Formula  System  Functional  Remark  log10 of the per-bond transition state theory rate in s⁻¹ at 80 °C in 1 M etchant
oxidation of the Ge–Ge bond in the germanium cluster model GeH(GeH$_3$)$_2$–GeH$_3$ by peracetic acid in aqueous solution  etchant conc. 1 M, single-step oxidation, 3 added explicit H₂O  ωB97M-V/C-PCM//B3LYP-D4  this method missed its lab check; the change with temperature is unreliable; B3LYP-D4 and ωB97M-V disagree, so the saddle may be misplaced; probably too high, as this functional overestimates saddles with a long O-O bond; ωB97M-V's barriers for Ge and SiGe are far above those from measured etch rates  -12.6